- HgMoSe2 [P-6m2, #187]: r2SCAN+rVV10 enthalpy of formation -0.55 eV/atom
- Cu4WO5 [P4/nmm, #129]: r2SCAN+U+rVV10 volume 14.2 Å^3/atom
- HfZr3O8 [P-1]: r2SCAN volume 11.7 Å^3/atom
- Fe6Co6Si5Te3 [P-6, #174]: r2SCAN bulk modulus B 95 GPa
- Pd5Au3InSn [C2/m, #12]: r2SCAN shear modulus 47 GPa, Young's modulus (Y) 129 GPa
- Nd2Si3O9 [P63/mcm]: r2SCAN volume 14.3 Å^3/atom
- Sc2CoRu2Si [Cmcm]: PBEsol enthalpy of formation -0.62 eV/atom
- YRhO3(112) slab [Pnma, #62], on: cation: r2SCAN cation-site NH3 adsorption energy -1.93 eV
- VSbO5 [P41212, #92]: r2SCAN+U+rVV10 computed bandgap energy 2.50 eV
- Y2Hf2NbN6 [C2/m, #12]: r2SCAN bulk modulus B 197 GPa
- calcium strontium orthosilicate [Pnma, #62]: r2SCAN magnetic moment per atom 0.00 μB per atom
- Cs2SnTe3 [Cmce, #64]: HSE06 computed direct gap Eg^dir 1.76 eV